Relaxed structures from a DFT study of OH adsorbed on chlorinated α-Al2O3(0001), with 5.1 terminal Cl and 5.1 bridging OH per nm²

They can include metastable forms and reference structures, such as a clean host or a free molecule. Learned potentials proposed many of the starting structures, and made any amorphous part.

A slab (Al56Cl14H15O85, net moment 1 μB), relaxed in r2SCAN+rVV10 with the first 49 atoms held:
170
Lattice="12.5758 0 0 -6.2879 10.891 0 0 0 29" pbc="T T F"
Cl 7.958 1.451 5
Cl 3.473 2.996 5
Cl -1.035 4.543 5
Cl 7.07 6.114 5
Cl 2.557 7.667 5
Cl -1.926 9.218 5
Cl 6.163 10.778 5.001
H 1.761 1.189 6.833
H 9.84 2.751 6.829
H 5.354 4.301 6.833
H 0.86 5.86 6.831
H -3.632 7.416 6.831
H 4.453 8.972 6.831
H -0.038 10.528 6.832
Al 7.937 1.525 7.087
Al 3.446 3.079 7.087
Al -1.046 4.635 7.087
Al 7.04 6.192 7.087
Al 2.547 7.748 7.087
Al -1.944 9.303 7.087
Al 6.141 10.86 7.087
O 1.212 1.088 7.631
O 9.296 2.645 7.631
O 4.805 4.2 7.631
O 0.312 5.756 7.629
O -4.177 7.312 7.631
O 3.905 8.868 7.629
O -0.585 10.424 7.63
O 10.987 0.624 7.8
O 3.785 1.535 7.829
O 6.496 2.179 7.801
O -0.706 3.09 7.828
O 2.005 3.735 7.8
O 7.378 4.646 7.828
O -2.487 5.291 7.801
O 2.886 6.202 7.827
O 5.598 6.847 7.8
O -1.605 7.758 7.828
O 1.106 8.403 7.801
O 6.479 9.314 7.828
O -3.385 9.959 7.801
O 1.988 10.87 7.827
Al 5.338 1.126 8.641
Al 0.847 2.682 8.64
Al 8.931 4.238 8.641
Al 4.44 5.794 8.639
Al -0.051 7.349 8.64
Al -4.543 8.906 8.641
Al 3.542 10.462 8.64
Al 2.735 0.521 8.987
Al 10.818 2.077 8.984
Al 6.327 3.632 8.986
Al 1.836 5.187 8.987
Al -2.654 6.743 8.987
Al 5.429 8.299 8.985
Al 0.937 9.855 8.986
O 4.307 0.079 9.882
O 6.745 0.546 9.912
O 9.608 0.965 9.92
O -0.183 1.635 9.876
O 2.257 2.104 9.914
O 5.117 2.518 9.924
O 7.9 3.191 9.88
O 10.339 3.658 9.912
O 0.629 4.077 9.924
O 3.408 4.747 9.88
O 5.848 5.215 9.911
O 8.712 5.633 9.923
O -1.08 6.3 9.883
O 1.357 6.769 9.914
O 4.219 7.187 9.923
O 7.003 7.858 9.879
O -3.134 8.325 9.914
O -0.271 8.743 9.924
O 2.51 9.413 9.879
O 4.949 9.88 9.907
O -4.763 10.299 9.921
Al 12.561 0.005 10.728
Al 8.07 1.56 10.735
Al 3.579 3.118 10.74
Al -0.909 4.668 10.741
Al 7.172 6.227 10.734
Al 2.681 7.781 10.737
Al -1.809 9.338 10.736
Al 5.405 1.031 11.245
Al 0.918 2.588 11.246
Al 9.003 4.142 11.245
Al 4.506 5.698 11.244
Al 0.02 7.247 11.25
Al -4.472 8.811 11.244
Al 3.608 10.366 11.24
O 8.358 0.069 12.058
O 11.221 0.486 12.055
O 1.092 0.954 12.094
O 3.867 1.624 12.069
O 6.732 2.044 12.069
O 9.173 2.51 12.102
O -0.624 3.186 12.053
O 2.238 3.596 12.081
O 4.684 4.062 12.091
O 7.464 4.738 12.055
O -2.25 5.157 12.071
O 0.196 5.619 12.119
O 2.969 6.293 12.063
O 5.834 6.713 12.069
O 8.274 7.181 12.105
O -1.521 7.847 12.061
O 1.342 8.268 12.071
O 3.78 8.737 12.1
O 6.563 9.403 12.055
O -3.149 9.823 12.072
O -0.71 10.291 12.103
Al 2.656 0.518 13.007
Al 10.751 2.068 12.999
Al 6.252 3.626 12.992
Al 1.77 5.173 13.039
Al -2.729 6.736 13.002
Al 5.351 8.297 12.993
Al 0.862 9.85 13.001
Al 8.141 1.466 13.335
Al 3.647 3.025 13.341
Al -0.841 4.573 13.342
Al 7.244 6.134 13.333
Al 2.745 7.69 13.333
Al -1.741 9.243 13.333
Al -6.237 10.806 13.32
O 6.983 0.416 14.184
O 9.69 1.052 14.154
O 2.493 1.973 14.214
O 5.203 2.61 14.158
O -2.006 3.527 14.182
O 0.693 4.154 14.19
O 6.087 5.08 14.173
O 8.793 5.722 14.157
O 1.593 6.644 14.195
O 4.302 7.285 14.151
O -2.901 8.195 14.187
O -0.19 8.833 14.156
O 5.189 9.752 14.176
O -4.69 10.395 14.153
O -0.322 1.517 14.282
O 3.291 4.622 14.321
O 7.773 3.058 14.353
O -1.212 6.171 14.359
O 6.878 7.722 14.368
O 2.386 9.284 14.357
O -2.109 10.832 14.353
Al 5.537 1.064 14.893
Al 1.05 2.619 14.939
Al 9.13 4.177 14.895
Al 4.637 5.732 14.866
Al 0.147 7.29 14.903
Al -4.346 8.852 14.888
Al 3.749 10.402 14.893
H 11.732 1.417 15.097
H 7.218 2.958 15.145
H 2.818 4.42 15.184
H -1.758 6.064 15.158
H 6.322 7.609 15.158
H 1.84 9.174 15.155
H -2.634 10.706 15.163
O 0.546 2.301 16.598
Cl 5.493 1.12 16.985
Cl 2.31 3.902 16.998
Cl 9.109 4.26 16.985
Cl 4.741 5.883 16.965
Cl 0.108 7.395 16.991
Cl -4.329 9.023 16.98
Cl 3.757 10.472 16.986
H 0.976 1.677 17.194

A slab (Al56Cl14H15O85, net moment 1 μB), relaxed in r2SCAN+rVV10 with the first 49 atoms held:
170
Lattice="12.5758 0 0 -6.2879 10.891 0 0 0 29" pbc="T T F"
Cl 7.958 1.451 5
Cl 3.473 2.996 5
Cl -1.035 4.543 5
Cl 7.07 6.114 5
Cl 2.557 7.667 5
Cl -1.926 9.218 5
Cl 6.163 10.778 5.001
H 1.761 1.189 6.833
H 9.84 2.751 6.829
H 5.354 4.301 6.833
H 0.86 5.86 6.831
H -3.632 7.416 6.831
H 4.453 8.972 6.831
H -0.038 10.528 6.832
Al 7.937 1.525 7.087
Al 3.446 3.079 7.087
Al -1.046 4.635 7.087
Al 7.04 6.192 7.087
Al 2.547 7.748 7.087
Al -1.944 9.303 7.087
Al 6.141 10.86 7.087
O 1.212 1.088 7.631
O 9.296 2.645 7.631
O 4.805 4.2 7.631
O 0.312 5.756 7.629
O -4.177 7.312 7.631
O 3.905 8.868 7.629
O -0.585 10.424 7.63
O 10.987 0.624 7.8
O 3.785 1.535 7.829
O 6.496 2.179 7.801
O -0.706 3.09 7.828
O 2.005 3.735 7.8
O 7.378 4.646 7.828
O -2.487 5.291 7.801
O 2.886 6.202 7.827
O 5.598 6.847 7.8
O -1.605 7.758 7.828
O 1.106 8.403 7.801
O 6.479 9.314 7.828
O -3.385 9.959 7.801
O 1.988 10.87 7.827
Al 5.338 1.126 8.641
Al 0.847 2.682 8.64
Al 8.931 4.238 8.641
Al 4.44 5.794 8.639
Al -0.051 7.349 8.64
Al -4.543 8.906 8.641
Al 3.542 10.462 8.64
Al 2.736 0.52 8.988
Al 10.819 2.076 8.984
Al 6.327 3.632 8.987
Al 1.837 5.188 8.987
Al -2.655 6.744 8.985
Al 5.429 8.299 8.987
Al 0.938 9.855 8.986
O 4.309 0.077 9.882
O 6.746 0.546 9.913
O 9.609 0.964 9.923
O -0.183 1.633 9.879
O 2.256 2.102 9.914
O 5.118 2.52 9.924
O 7.9 3.19 9.88
O 10.339 3.656 9.908
O 0.628 4.074 9.921
O 3.408 4.747 9.882
O 5.847 5.214 9.913
O 8.71 5.632 9.921
O -1.081 6.302 9.876
O 1.359 6.771 9.913
O 4.218 7.186 9.925
O 7.002 7.857 9.88
O -3.135 8.326 9.912
O -0.27 8.744 9.922
O 2.51 9.415 9.88
O 4.949 9.881 9.911
O -4.763 10.3 9.923
Al 12.562 0.003 10.734
Al 8.071 1.558 10.737
Al 3.581 3.115 10.739
Al -0.912 4.671 10.729
Al 7.172 6.227 10.737
Al 2.68 7.786 10.741
Al -1.807 9.336 10.738
Al 5.41 1.026 11.249
Al 0.918 2.587 11.245
Al 8.999 4.142 11.241
Al 4.505 5.699 11.247
Al 0.02 7.253 11.247
Al -4.471 8.808 11.245
Al 3.607 10.365 11.244
O 8.359 0.071 12.062
O 11.223 0.487 12.069
O 1.088 0.955 12.104
O 3.87 1.626 12.061
O 6.731 2.046 12.071
O 9.171 2.513 12.101
O -0.622 3.177 12.055
O 2.241 3.601 12.074
O 4.679 4.069 12.106
O 7.461 4.738 12.057
O -2.251 5.151 12.055
O 0.195 5.617 12.092
O 2.965 6.291 12.073
O 5.834 6.713 12.072
O 8.276 7.178 12.105
O -1.52 7.853 12.052
O 1.338 8.264 12.079
O 3.783 8.729 12.092
O 6.565 9.403 12.057
O -3.148 9.824 12.069
O -0.703 10.289 12.113
Al 2.662 0.514 13.001
Al 10.743 2.072 12.996
Al 6.252 3.628 13.001
Al 1.754 5.186 13.012
Al -2.717 6.731 13
Al 5.348 8.293 12.993
Al 0.871 9.845 13.034
Al 8.136 1.468 13.334
Al 3.647 3.022 13.337
Al -0.841 4.577 13.322
Al 7.246 6.134 13.336
Al 2.74 7.689 13.344
Al -1.74 9.243 13.333
Al -6.231 10.799 13.332
O 6.982 0.425 14.192
O 9.69 1.06 14.154
O 2.49 1.97 14.184
O 5.199 2.612 14.162
O -1.997 3.528 14.178
O 0.705 4.163 14.157
O 6.085 5.084 14.18
O 8.796 5.719 14.155
O 1.575 6.644 14.217
O 4.3 7.278 14.158
O -2.896 8.19 14.178
O -0.206 8.839 14.185
O 5.189 9.746 14.175
O -4.683 10.386 14.159
O -1.206 6.174 14.28
O 2.389 9.291 14.316
O -2.115 10.839 14.349
O -0.311 1.498 14.356
O 7.775 3.062 14.352
O 3.281 4.615 14.364
O 6.881 7.723 14.371
Al 5.533 1.064 14.897
Al 1.045 2.619 14.895
Al 9.138 4.178 14.895
Al 4.644 5.735 14.896
Al -4.334 8.842 14.89
Al 3.737 10.397 14.866
Al 0.138 7.312 14.953
H 7.228 2.958 15.15
H -1.713 6.051 15.101
H -2.661 10.736 15.149
H 11.717 1.387 15.153
H 2.742 4.499 15.166
H 6.323 7.614 15.161
H 1.922 9.079 15.177
O -0.446 6.993 16.597
Cl 5.472 1.107 16.989
Cl 1.041 2.702 16.985
Cl 9.114 4.244 16.986
Cl 4.67 5.817 16.986
Cl 1.483 8.385 16.971
Cl -4.234 8.937 16.985
Cl 3.819 10.509 16.968
H -0.965 7.618 17.117

A slab (Al56Cl14H15O85, net moment 1 μB), relaxed in r2SCAN+rVV10 with the first 49 atoms held:
170
Lattice="12.5758 0 0 -6.2879 10.891 0 0 0 29" pbc="T T F"
Cl 7.958 1.451 5
Cl 3.473 2.996 5
Cl -1.035 4.543 5
Cl 7.07 6.114 5
Cl 2.557 7.667 5
Cl -1.926 9.218 5
Cl 6.163 10.778 5.001
H 1.761 1.189 6.833
H 9.84 2.751 6.829
H 5.354 4.301 6.833
H 0.86 5.86 6.831
H -3.632 7.416 6.831
H 4.453 8.972 6.831
H -0.038 10.528 6.832
Al 7.937 1.525 7.087
Al 3.446 3.079 7.087
Al -1.046 4.635 7.087
Al 7.04 6.192 7.087
Al 2.547 7.748 7.087
Al -1.944 9.303 7.087
Al 6.141 10.86 7.087
O 1.212 1.088 7.631
O 9.296 2.645 7.631
O 4.805 4.2 7.631
O 0.312 5.756 7.629
O -4.177 7.312 7.631
O 3.905 8.868 7.629
O -0.585 10.424 7.63
O 10.987 0.624 7.8
O 3.785 1.535 7.829
O 6.496 2.179 7.801
O -0.706 3.09 7.828
O 2.005 3.735 7.8
O 7.378 4.646 7.828
O -2.487 5.291 7.801
O 2.886 6.202 7.827
O 5.598 6.847 7.8
O -1.605 7.758 7.828
O 1.106 8.403 7.801
O 6.479 9.314 7.828
O -3.385 9.959 7.801
O 1.988 10.87 7.827
Al 5.338 1.126 8.641
Al 0.847 2.682 8.64
Al 8.931 4.238 8.641
Al 4.44 5.794 8.639
Al -0.051 7.349 8.64
Al -4.543 8.906 8.641
Al 3.542 10.462 8.64
Al 2.735 0.519 8.996
Al 10.822 2.075 8.995
Al 6.326 3.633 8.991
Al 1.836 5.187 8.994
Al -2.655 6.747 8.992
Al 5.429 8.301 8.992
Al 0.935 9.855 8.992
O 4.306 0.081 9.875
O 6.747 0.552 9.902
O 9.608 0.967 9.919
O -0.181 1.632 9.886
O 2.252 2.104 9.91
O 5.117 2.524 9.917
O 7.9 3.192 9.878
O 10.341 3.658 9.913
O 0.625 4.077 9.92
O 3.408 4.747 9.879
O 5.847 5.216 9.905
O 8.71 5.629 9.919
O -1.083 6.301 9.88
O 1.356 6.77 9.912
O 4.214 7.189 9.918
O 7.001 7.859 9.873
O -3.134 8.327 9.907
O -0.275 8.737 9.917
O 2.51 9.414 9.879
O 4.947 9.885 9.91
O -4.765 10.302 9.917
Al 12.569 -0.001 10.75
Al 8.068 1.56 10.732
Al 3.579 3.111 10.74
Al -0.908 4.67 10.736
Al 7.171 6.231 10.733
Al 2.679 7.785 10.74
Al -1.811 9.341 10.751
Al 5.394 1.03 11.245
Al 8.998 4.148 11.246
Al 4.505 5.702 11.241
Al 0.008 7.259 11.247
Al 3.616 10.363 11.246
Al 0.924 2.565 11.262
Al -4.473 8.814 11.253
O 8.362 0.074 12.049
O 3.862 1.646 12.049
O 6.554 9.416 12.041
O -0.694 10.276 12.046
O 11.22 0.495 12.07
O 1.106 0.948 12.137
O 6.727 2.05 12.066
O 9.169 2.516 12.103
O -0.621 3.181 12.064
O 2.232 3.607 12.071
O 4.678 4.079 12.098
O 7.458 4.739 12.06
O -2.251 5.158 12.071
O 0.188 5.627 12.106
O 2.967 6.299 12.063
O 5.825 6.711 12.054
O 8.278 7.17 12.074
O -1.523 7.854 12.072
O 1.342 8.268 12.07
O 3.784 8.734 12.108
O -3.162 9.81 12.068
Al 10.741 2.068 12.998
Al 6.244 3.641 12.999
Al 1.759 5.187 13.004
Al -2.74 6.763 13.002
Al 5.376 8.293 13.014
Al 0.845 9.857 12.969
Al 2.712 0.477 13.122
Al 8.127 1.471 13.327
Al 3.638 3.025 13.324
Al -0.855 4.584 13.33
Al 7.238 6.166 13.328
Al 2.751 7.698 13.34
Al -6.218 10.793 13.341
Al -1.772 9.296 13.368
O 8.787 5.722 14.145
O -0.192 8.844 14.148
O 6.969 0.415 14.157
O 9.676 1.063 14.158
O 2.479 2.002 14.208
O 5.193 2.63 14.153
O -2.013 3.53 14.183
O 0.694 4.176 14.164
O 6.088 5.104 14.191
O 1.584 6.65 14.192
O 4.296 7.283 14.174
O 6.879 7.782 14.232
O -2.915 8.187 14.211
O 5.16 9.766 14.171
O -4.727 10.361 14.215
O -2.118 10.86 14.222
O 3.271 4.628 14.326
O -0.326 1.508 14.361
O 7.762 3.054 14.366
O -1.217 6.169 14.359
O 2.377 9.289 14.364
Al 5.451 1.014 14.795
Al 1.026 2.631 14.902
Al 9.112 4.181 14.881
Al 4.636 5.736 14.9
Al 0.13 7.299 14.881
Al 3.727 10.409 14.89
H 7.195 2.913 15.145
H 2.753 4.508 15.141
H 6.418 7.642 15.082
Al -4.268 8.896 15.103
H 1.79 9.204 15.134
H 11.709 1.39 15.161
H -1.769 6.061 15.152
H -2.702 10.54 15.836
O -3.309 9.971 16.361
Cl 5.58 1.127 16.919
Cl 7.522 7.868 16.937
Cl 0.971 2.715 16.999
Cl 9.156 4.318 16.981
Cl 4.45 5.649 16.991
Cl 0.044 7.423 16.979
Cl 3.768 10.53 16.986
H -2.848 9.614 17.129

A slab (Al56Cl14H15O85, net moment 1 μB), relaxed in r2SCAN+rVV10 with the first 49 atoms held:
170
Lattice="12.5758 0 0 -6.2879 10.891 0 0 0 29" pbc="T T F"
Cl 7.958 1.451 5
Cl 3.473 2.996 5
Cl -1.035 4.543 5
Cl 7.07 6.114 5
Cl 2.557 7.667 5
Cl -1.926 9.218 5
Cl 6.163 10.778 5.001
H 1.761 1.189 6.833
H 9.84 2.751 6.829
H 5.354 4.301 6.833
H 0.86 5.86 6.831
H -3.632 7.416 6.831
H 4.453 8.972 6.831
H -0.038 10.528 6.832
Al 7.937 1.525 7.087
Al 3.446 3.079 7.087
Al -1.046 4.635 7.087
Al 7.04 6.192 7.087
Al 2.547 7.748 7.087
Al -1.944 9.303 7.087
Al 6.141 10.86 7.087
O 1.212 1.088 7.631
O 9.296 2.645 7.631
O 4.805 4.2 7.631
O 0.312 5.756 7.629
O -4.177 7.312 7.631
O 3.905 8.868 7.629
O -0.585 10.424 7.63
O 10.987 0.624 7.8
O 3.785 1.535 7.829
O 6.496 2.179 7.801
O -0.706 3.09 7.828
O 2.005 3.735 7.8
O 7.378 4.646 7.828
O -2.487 5.291 7.801
O 2.886 6.202 7.827
O 5.598 6.847 7.8
O -1.605 7.758 7.828
O 1.106 8.403 7.801
O 6.479 9.314 7.828
O -3.385 9.959 7.801
O 1.988 10.87 7.827
Al 5.338 1.126 8.641
Al 0.847 2.682 8.64
Al 8.931 4.238 8.641
Al 4.44 5.794 8.639
Al -0.051 7.349 8.64
Al -4.543 8.906 8.641
Al 3.542 10.462 8.64
Al 2.735 0.52 8.986
Al 10.818 2.076 8.986
Al 6.327 3.632 8.987
Al 1.838 5.187 8.987
Al -2.655 6.744 8.984
Al 5.429 8.3 8.986
Al 0.938 9.856 8.987
O 4.309 0.079 9.877
O 6.749 0.548 9.914
O 9.607 0.962 9.925
O -0.184 1.634 9.88
O 2.255 2.102 9.912
O 5.12 2.521 9.923
O 7.899 3.191 9.881
O 10.339 3.658 9.911
O 0.627 4.076 9.922
O 3.411 4.745 9.881
O 5.848 5.214 9.913
O 8.711 5.631 9.923
O -1.081 6.301 9.879
O 1.358 6.769 9.913
O 4.22 7.188 9.923
O 7.002 7.858 9.879
O -3.135 8.324 9.908
O -0.271 8.742 9.921
O 2.51 9.415 9.883
O 4.948 9.882 9.913
O -4.764 10.3 9.921
Al 12.562 0.003 10.736
Al 8.07 1.563 10.742
Al 3.583 3.113 10.737
Al -0.912 4.671 10.733
Al 7.172 6.226 10.737
Al 2.682 7.783 10.738
Al -1.81 9.339 10.729
Al 5.41 1.03 11.247
Al 0.918 2.584 11.244
Al 8.997 4.142 11.244
Al 4.511 5.694 11.248
Al 0.02 7.254 11.244
Al -4.475 8.809 11.241
Al 3.606 10.367 11.247
O 8.355 0.068 12.074
O 11.223 0.49 12.072
O 1.09 0.955 12.105
O 3.87 1.629 12.051
O 6.727 2.04 12.08
O 9.172 2.506 12.092
O -0.621 3.18 12.056
O 2.241 3.601 12.068
O 4.687 4.066 12.113
O 7.46 4.738 12.062
O -2.251 5.155 12.069
O 0.19 5.622 12.103
O 2.972 6.294 12.06
O 5.832 6.714 12.071
O 8.272 7.18 12.101
O -1.52 7.845 12.055
O 1.343 8.268 12.074
O 3.781 8.736 12.105
O 6.563 9.406 12.057
O -3.15 9.819 12.055
O -0.703 10.285 12.093
Al 2.672 0.508 12.999
Al 10.738 2.069 12.993
Al 6.26 3.622 13.034
Al 1.763 5.181 13
Al -2.731 6.739 12.997
Al 5.354 8.296 13
Al 0.856 9.853 13.013
Al 8.13 1.466 13.345
Al 3.649 3.02 13.332
Al -0.841 4.576 13.331
Al 7.238 6.136 13.334
Al 2.748 7.69 13.337
Al -1.74 9.245 13.322
Al -6.228 10.802 13.336
O 6.965 0.421 14.219
O 9.69 1.055 14.159
O 2.495 1.967 14.178
O 5.183 2.616 14.184
O -1.997 3.522 14.174
O 0.707 4.163 14.158
O 6.084 5.093 14.192
O 8.792 5.728 14.153
O 1.592 6.638 14.184
O 4.301 7.28 14.162
O -2.895 8.195 14.179
O -0.194 8.831 14.157
O 5.187 9.751 14.18
O -4.678 10.387 14.155
O 7.78 3.068 14.318
O 3.273 4.617 14.347
O -2.105 10.842 14.28
O -0.305 1.5 14.371
O -1.209 6.165 14.356
O 6.877 7.73 14.353
O 2.382 9.283 14.364
Al 1.056 2.619 14.889
Al 9.128 4.175 14.866
Al 4.634 5.731 14.896
Al 0.147 7.287 14.894
Al -4.336 8.846 14.894
Al 3.745 10.402 14.896
Al 5.526 1.087 14.95
H 2.727 4.514 15.147
H 6.328 7.625 15.149
H -2.615 10.722 15.1
H 11.713 1.39 15.16
H 7.315 2.855 15.179
H -1.755 6.052 15.154
H 1.844 9.166 15.166
O 4.953 0.783 16.599
Cl 6.884 2.177 16.977
Cl 1.16 2.715 16.983
Cl 9.222 4.296 16.969
Cl 4.57 5.771 16.989
Cl 0.144 7.372 16.985
Cl -4.353 8.92 16.985
Cl 3.773 10.483 16.986
H 4.44 1.409 17.122

A slab (Al56Cl14H15O85, net moment 1 μB), relaxed in r2SCAN+rVV10 with the first 49 atoms held:
170
Lattice="12.5758 0 0 -6.2879 10.891 0 0 0 29" pbc="T T F"
Cl 7.958 1.451 5
Cl 3.473 2.996 5
Cl -1.035 4.543 5
Cl 7.07 6.114 5
Cl 2.557 7.667 5
Cl -1.926 9.218 5
Cl 6.163 10.778 5.001
H 1.761 1.189 6.833
H 9.84 2.751 6.829
H 5.354 4.301 6.833
H 0.86 5.86 6.831
H -3.632 7.416 6.831
H 4.453 8.972 6.831
H -0.038 10.528 6.832
Al 7.937 1.525 7.087
Al 3.446 3.079 7.087
Al -1.046 4.635 7.087
Al 7.04 6.192 7.087
Al 2.547 7.748 7.087
Al -1.944 9.303 7.087
Al 6.141 10.86 7.087
O 1.212 1.088 7.631
O 9.296 2.645 7.631
O 4.805 4.2 7.631
O 0.312 5.756 7.629
O -4.177 7.312 7.631
O 3.905 8.868 7.629
O -0.585 10.424 7.63
O 10.987 0.624 7.8
O 3.785 1.535 7.829
O 6.496 2.179 7.801
O -0.706 3.09 7.828
O 2.005 3.735 7.8
O 7.378 4.646 7.828
O -2.487 5.291 7.801
O 2.886 6.202 7.827
O 5.598 6.847 7.8
O -1.605 7.758 7.828
O 1.106 8.403 7.801
O 6.479 9.314 7.828
O -3.385 9.959 7.801
O 1.988 10.87 7.827
Al 5.338 1.126 8.641
Al 0.847 2.682 8.64
Al 8.931 4.238 8.641
Al 4.44 5.794 8.639
Al -0.051 7.349 8.64
Al -4.543 8.906 8.641
Al 3.542 10.462 8.64
Al 2.734 0.521 8.987
Al 10.819 2.076 8.986
Al 6.327 3.632 8.986
Al 1.837 5.188 8.986
Al -2.656 6.744 8.985
Al 5.429 8.3 8.986
Al 0.939 9.854 8.986
O 4.307 0.078 9.88
O 6.746 0.544 9.912
O 9.611 0.965 9.923
O -0.184 1.635 9.882
O 2.254 2.102 9.912
O 5.119 2.518 9.921
O 7.901 3.189 9.88
O 10.34 3.658 9.914
O 0.625 4.075 9.924
O 3.409 4.746 9.876
O 5.849 5.215 9.911
O 8.711 5.63 9.923
O -1.083 6.302 9.88
O 1.355 6.77 9.911
O 4.221 7.189 9.921
O 7.001 7.859 9.88
O -3.136 8.326 9.912
O -0.272 8.744 9.922
O 2.513 9.413 9.881
O 4.951 9.882 9.914
O -4.763 10.3 9.925
Al 12.562 0.004 10.739
Al 8.071 1.557 10.733
Al 3.581 3.116 10.734
Al -0.912 4.672 10.738
Al 7.172 6.229 10.735
Al 2.683 7.781 10.738
Al -1.811 9.338 10.735
Al 5.406 1.03 11.244
Al 0.916 2.587 11.245
Al 8.999 4.141 11.243
Al 4.51 5.698 11.247
Al 0.019 7.253 11.244
Al -4.477 8.81 11.245
Al 3.615 10.36 11.248
O 2.967 6.298 12.048
O 8.362 0.068 12.058
O 11.224 0.49 12.074
O 1.088 0.958 12.106
O 3.868 1.625 12.058
O 6.734 2.041 12.066
O 9.175 2.513 12.106
O -0.623 3.181 12.067
O 2.24 3.6 12.065
O 4.684 4.059 12.085
O 7.46 4.734 12.059
O -2.252 5.153 12.073
O 0.19 5.622 12.104
O 5.83 6.708 12.074
O 8.273 7.174 12.092
O -1.521 7.848 12.055
O 1.342 8.269 12.068
O 3.786 8.734 12.112
O 6.563 9.404 12.066
O -3.15 9.825 12.071
O -0.71 10.29 12.104
Al 2.661 0.519 13
Al 10.745 2.071 13.005
Al 6.246 3.624 12.996
Al 1.775 5.184 12.999
Al -2.736 6.738 12.99
Al 5.356 8.286 13.032
Al 0.864 9.846 12.998
Al 8.14 1.46 13.33
Al 3.653 3.035 13.333
Al -0.838 4.579 13.34
Al 7.228 6.128 13.331
Al 2.751 7.684 13.337
Al -1.742 9.243 13.333
Al -6.232 10.801 13.338
O 5.201 2.602 14.15
O 6.984 0.411 14.182
O 9.692 1.055 14.159
O 2.5 1.977 14.185
O -1.998 3.532 14.202
O 0.716 4.169 14.16
O 6.071 5.063 14.185
O 8.787 5.724 14.153
O 1.586 6.638 14.179
O 4.281 7.275 14.175
O -2.9 8.19 14.175
O -0.192 8.833 14.158
O 5.188 9.757 14.194
O -4.678 10.394 14.163
O 7.773 3.047 14.345
O 3.316 4.641 14.307
O 6.875 7.725 14.328
O -0.304 1.507 14.364
O -1.213 6.172 14.351
O 2.379 9.283 14.353
O -2.106 10.832 14.362
Al 5.54 1.062 14.89
Al 1.059 2.628 14.897
Al 9.117 4.177 14.881
Al 0.147 7.287 14.892
Al -4.352 8.835 14.876
Al 3.739 10.399 14.898
Al 4.691 5.784 15.003
H 7.233 2.929 15.146
H 2.756 4.536 15.095
H -1.771 6.08 15.142
H 1.83 9.181 15.15
H 11.725 1.393 15.16
H 6.386 7.523 15.172
H -2.659 10.722 15.155
O 5.678 6.601 16.375
H 6.301 6.085 16.908
Cl 5.553 1.184 16.981
Cl 1.058 2.72 16.993
Cl 8.949 4.286 16.976
Cl 0.119 7.353 16.985
Cl -4.326 8.876 16.974
Cl 3.701 10.48 16.989
Cl 3.739 5.461 17.083
